Computed values

r2SCAN+rVV10 predicts that a substrate-free HfO2 film with a thickness of 8 cation layers, cut parallel to the (011) plane of the polar Pca21 crystal (polar axis [001], HF-covered surfaces (3 HF/37 Å² each)) (remark: not checked against measurements; sensitive to the arrangement of H; the k-mesh can miss a band edge) has an ionization potential (IP) on the positive-polarization side of 6.02 eV, an ionisation potential at the negatively polarised face of 7.78 eV, an EA (positive polar face) of 2.56 eV, a depth of the conduction band minimum below the vacuum level of the negative polar face of 4.32 eV and a calculated Eg (counting any surface states) of 3.46 eV.
HSE06 on r2SCAN+rVV10 geometries predicts that a substrate-free ZrO2 film with a thickness of 6 cation layers, cut parallel to the (101) plane of the polar Pca21 crystal (polar c axis, bare surfaces) (remark: not checked against measurements; it may have no barrier to the lower form; only metastable; the k-mesh can miss a band edge) has an ionization potential (IP) on the positive-polarization side of 5.60 eV, an ionisation potential at the negatively polarised face of 7.19 eV, an EA (positive polar face) of 1.61 eV, a depth of the conduction band minimum below the vacuum level of the negative polar face of 3.20 eV and a calculated Eg (counting any surface states) of 3.99 eV.